Simulation summary

crystal	case	method	remark	result
substitutional lithium on an tungsten site in a-W36Si14N50	average over sites	r2SCAN meta-GGA	not checked against measurements; a learned potential made the glass; the glass settled further at some sites	substitutional formation energy referenced to bulk Li and bulk W -1.29 eV
Pt_Ni defect at a site 3.4 Å under the (100) surface of ferromagnetically ordered Ni	-	RPBE on rescaled rev-vdW-DF2 geometries	the same calculation in rev-vdW-DF2 missed its lab check on pure metals	E_sub (Pt from Pt(s), Ni to FM Ni(s)) -0.22 eV; energy of the impurity at this site relative to the same kind of site 5.2 Å deep (negative means more stable here) -0.01 eV
Pd_Mo in MoSi2(110) (tetragonal, Mo/Si termination, site depth 2.3 Å)	-	rev-vdW-DF2	this method missed its lab check on pure metals	E_sub (Pd replacing Mo, solid Pd and Mo as references) 1.60 eV; energy of the impurity at this site relative to the same kind of site 4.6 Å deep (negative means more stable here) -0.39 eV
zirconium replacing one host atom in the outermost plane of the ruthenium (10-11) surface	-	rev-vdW-DF2	this method missed its lab check on pure metals	E_sub (Zr replacing Ru, solid Zr and Ru as references) -1.88 eV; energy of the impurity at this site relative to the same kind of site 4.4 Å deep (negative means more stable here) -1.45 eV
substitutional lanthanum on an titanium site in a-Ti38B25N37	average over sites	r2SCAN meta-GGA	not checked against measurements; a learned potential made the glass	substitutional formation energy referenced to bulk La and bulk Ti 2.27 eV
substitutional zinc on an titanium site in a-Ti38B25N37	average over sites	PBEsol on r²SCAN geometries	not checked against measurements; a learned potential made the glass	substitutional formation energy referenced to bulk Zn and bulk Ti 3.17 eV
single Mo_Si substitutional defect in the first atomic layer of C54-TiSi2(131) with mixed Si/Ti termination	crystal axes a, b, c in order of increasing length	rev-vdW-DF2	this method missed its lab check on pure metals	E_sub (Mo replacing Si, solid Mo and Si as references) 1.71 eV; energy of the impurity at this site relative to the same kind of site 4.6 Å deep (negative means more stable here) 0.02 eV
Ni on one Ti site 0.2 Å below the TiN(100) surface	-	rev-vdW-DF2	this method missed its lab check on pure metals; run without spin, though it may be magnetic	formation energy of substitutional Ni with respect to elemental solid Ti and ferromagnetic bulk Ni 4.23 eV; energy of the impurity at this site relative to the same kind of site 4.2 Å deep (negative means more stable here) -0.30 eV
Br in place of one Si atom in the top plane of the Si/Ti-terminated TiSi(210) surface	axes b < c < a, Br relaxes off the site	RPBE on rescaled rev-vdW-DF2 geometries	the same calculation in rev-vdW-DF2 missed its lab check on pure metals	E_f(Br_Si) vs. HBr(g) − 0.5 H2(g) and solid Si -0.12 eV; energy of the impurity at this site relative to the same kind of site 5.0 Å deep (negative means more stable here) -3.74 eV
Zr in place of one Mo atom 4.6 Å below the Mo(100) surface	-	RPBE on rescaled rev-vdW-DF2 geometries	the same calculation in rev-vdW-DF2 missed its lab check on pure metals	E_sub (Zr replacing Mo, solid Zr and Mo as references) 0.22 eV
single Ir-for-W substitution 5.1 Å under the terminating Si plane of tetragonal WSi2(112)	-	rev-vdW-DF2	this method missed its lab check on pure metals	E_sub (Ir replacing W, solid Ir and W as references) 0.10 eV
substitutional potassium on an tantalum site in a-TaB2	average over sites	r2SCAN meta-GGA	not checked against measurements; a learned potential made the glass	substitutional formation energy referenced to bulk K and bulk Ta 5.42 eV
substitutional antimony on an tantalum site in a-Ni50Ta50	average over sites	r2SCAN meta-GGA	not checked against measurements; a learned potential made the glass; only 2 sites gave a value	substitutional formation energy referenced to bulk Sb and bulk Ta 0.15 eV
Co/Si-terminated CoSi2(110) with one Co atom 3.8 Å below the surface replaced by In	-	rev-vdW-DF2	this method missed its lab check on pure metals	substitution energy of In for Co (In referenced to gas-phase InH3 minus 3/2 H2, Co to ferromagnetic bulk Co) 1.75 eV
Zr in place of one Co atom 0.1 Å below the Co/Si-terminated CoSi(100) surface	-	RPBE on rescaled rev-vdW-DF2 geometries	the same calculation in rev-vdW-DF2 missed its lab check on pure metals; the clean slab may be magnetic	E_sub (Zr from Zr(s), Co to FM Co(s)) 0.25 eV
substitutional indium on an hafnium site in a-Hf41Si11N48	average over sites	RPBE on r²SCAN geometries	not checked against measurements; a learned potential made the glass	substitutional formation energy referenced to bulk In and bulk Hf 3.55 eV
substitutional beryllium on an titanium site in a-Ti47N33O20	average over sites	PBEsol on r²SCAN geometries	not checked against measurements; a learned potential made the glass	substitutional formation energy referenced to bulk Be and bulk Ti 1.94 eV
Mo_Ni defect 1.4 Å beneath the Al-terminated (100) surface of NiAl	-	rev-vdW-DF2	this method missed its lab check on pure metals; the clean slab may be magnetic	E_sub (Mo from Mo(s), Ni to FM Ni(s)) 1.17 eV
In on W's site in amorphous Ru46W28N26	mean over sites	RPBE on r²SCAN geometries	not checked against measurements; a learned potential made the glass; only 2 sites gave a value	substitutional formation energy referenced to bulk In and bulk W 1.48 eV
substitutional Mg at a top-layer Si site of the Si-terminated ZrSi2(021) surface	unit-cell axes c < a < b	rev-vdW-DF2	this method missed its lab check on pure metals; metastable, as the impurity lies lower away from the site	E_sub (Mg replacing Si, solid Mg and Si as references) 0.41 eV; energy of the impurity at this site relative to the same kind of site 5.6 Å deep (negative means more stable here) -1.06 eV
substitutional gallium on an ruthenium site in a-Ru70Ta30	average over sites	RPBE on r²SCAN geometries	not checked against measurements; a learned potential made the glass	substitutional formation energy referenced to bulk Ga and bulk Ru -0.34 eV
silver replacing one host atom in the outermost plane of the titanium (0001) surface	-	r²SCAN+rVV10 on rescaled rev-vdW-DF2 geometries	the same calculation in rev-vdW-DF2 missed its lab check on pure metals; magnetic, but relaxed without spin	E_sub (Ag replacing Ti, solid Ag and Ti as references) -0.57 eV; energy of the impurity at this site relative to the same kind of site 4.5 Å deep (negative means more stable here) -0.83 eV
substitutional phosphorus on an titanium site in a-Ti42Si8N50	average over sites	RPBE on r²SCAN geometries	not checked against measurements; a learned potential made the glass	substitutional formation energy referenced to bulk P and bulk Ti 3.15 eV
Sn on Ru's site in amorphous Ru72B28	mean over sites	r2SCAN meta-GGA	not checked against measurements; a learned potential made the glass	substitutional formation energy referenced to bulk Sn and bulk Ru 0.40 eV